Calculated properties

Crystal, Space group, Theory, Remark, Result
MnPtBr6, R-3, r²SCAN, not the ground state; doubtful, m_h* (harmonic average over directions) 2.606 m0
NaIrS2, "R3m, no. 160", HLE17, -, m_h* (harmonic average over directions) 1.225 m0
LiFeI4, "I-4, no. 82", HISS, not the ground state, m_h* (harmonic average over directions) 0.905 m0; G_Hill 2.56 GPa; Young's modulus E in the Hill approximation 6.30 GPa; elastic stiffness coefficient c11 6.17 GPa; elastic stiffness coefficient c12 0.86 GPa; elastic stiffness coefficient c13 4.10 GPa
Ba2CaF6, "Immm, no. 71", r²SCAN, doubtful, m_h* (harmonic average over directions) 4.540 m0
Mg5S3Se2, Cm, r²SCAN, doubtful, m_h* (harmonic average over directions) 1.003 m0
NaIn2I3, "Immm, no. 71", SCAN+rVV10, -, m_h* (harmonic average over directions) 0.444 m0
BaPtAs2O8, "C2/m, no. 12", r2SCAN+D3(BJ)-ATM, doubtful, m_h* (harmonic average over directions) 2.359 m0
LaGe2TaO8, "I-4m2, no. 119", GGA-PBEsol, doubtful, m_h* (harmonic average over directions) 0.837 m0
Al4PBiSb2, "P-4m2, no. 115", r²SCAN, -, m_h* (harmonic average over directions) 0.187 m0
Al2GeTe, "I-42d, no. 122", TASK, -, m_h* (harmonic average over directions) 0.272 m0
Sr2GeI6, "R-3m, no. 166", r2SCAN+D3(BJ), -, m_h* (harmonic average over directions) 1.504 m0
In2MnZnF6, "Fm-3m, no. 225", LDA+U, -, m_h* (harmonic average over directions) 1.613 m0; largest atomic spin magnetic moment 4.540 μ_B; G_Hill 24.67 GPa; Young's modulus E in the Hill approximation 67.80 GPa; elastic stiffness coefficient c11 143.2 GPa; elastic stiffness coefficient c12 63.01 GPa
Mg5ZnTe6, "P31m, no. 157", TASK, -, m_h* (harmonic average over directions) 0.549 m0
K2NaYI6, R3, WC, -, m_h* (harmonic average over directions) 0.862 m0
Mg5ZnS3Se3, "R3, no. 146", GGA-PBEsol, -, m_h* (harmonic average over directions) 0.618 m0
Cd3MgSe2Te2, "P3m1, no. 156", GGA-PBEsol, -, m_h* (harmonic average over directions) 0.239 m0; G_Hill 13.15 GPa; Young's modulus E in the Hill approximation 35.89 GPa; elastic stiffness coefficient c11 62.91 GPa; elastic stiffness coefficient c12 36.74 GPa
Cd5STe2Se2, "P1, no. 1", r²SCAN, -, m_h* (harmonic average over directions) 0.261 m0; maximum zone-centre vibrational frequency of the computational cell 256.2 1/cm; excess enthalpy over a mechanical mixture of I-4 Cd5STe4 and I-4 Cd5SSe4 6.173 meV atom⁻¹
PbZn3Se3Te, P3m1, r2SCAN+rVV10, -, m_h* (harmonic average over directions) 0.363 m0
LaFBrI, "R3m, no. 160", r2SCAN+D3(BJ), doubtful, m_h* (harmonic average over directions) 0.902 m0
Ba2SF2, "P-3m1, no. 164", GGA-PBEsol, doubtful, m_h* (harmonic average over directions) 2.451 m0
Cu2CdI4, "P-42m, no. 111", TASK, -, m_h* (harmonic average over directions) 1.000 m0
Sr2ScSbO6, "I4/m, no. 87", TASK, doubtful, m_h* (harmonic average over directions) 1.800 m0
LuHOSe, "P21/m, no. 11", LDA, doubtful, m_h* (harmonic average over directions) 0.726 m0
Be2CdZn3Se6, P3m1, GGA-PBEsol, -, m_h* (harmonic average over directions) 0.462 m0; G_Hill 28.99 GPa; Young's modulus E in the Hill approximation 75.67 GPa; elastic stiffness coefficient c11 99.93 GPa; elastic stiffness coefficient c12 45.63 GPa
ZnAl2Se3S, Cm, r²SCAN, doubtful, m_h* (harmonic average over directions) 0.703 m0
PdSnSe3, "C2/m, no. 12", optB88-vdW, -, m_h* (harmonic average over directions) 1.258 m0
CaBePH, "P3m1, no. 156", GGA-PBEsol, -, m_h* (harmonic average over directions) 0.356 m0; G_Hill 62.43 GPa; Young's modulus E in the Hill approximation 146.4 GPa; elastic stiffness coefficient c11 193.2 GPa; elastic stiffness coefficient c12 45.02 GPa
MgZn4S3Te2, "Cm, no. 8", HISS+SOC, -, m_h* (harmonic average over directions) 0.371 m0
YInSTe, "R3m, no. 160", GGA-PBEsol, -, m_h* (harmonic average over directions) 0.231 m0; G_Hill 16.66 GPa; Young's modulus E in the Hill approximation 42.93 GPa; elastic stiffness coefficient c11 61.70 GPa; elastic stiffness coefficient c12 22.51 GPa
Li2Ag2TiS4, I-42m, rev-vdW-DF2, -, m_h* (harmonic average over directions) 0.791 m0
SrMg2P2O8, "R-3, no. 148", MGGAC, doubtful, m_h* (harmonic average over directions) 2.521 m0
KNaZn2As2, P-3m1, GGA-PBEsol, -, m_h* (harmonic average over directions) 0.087 m0; G_Hill 25.66 GPa; Young's modulus E in the Hill approximation 62.72 GPa; elastic stiffness coefficient c11 120.5 GPa; elastic stiffness coefficient c12 37.81 GPa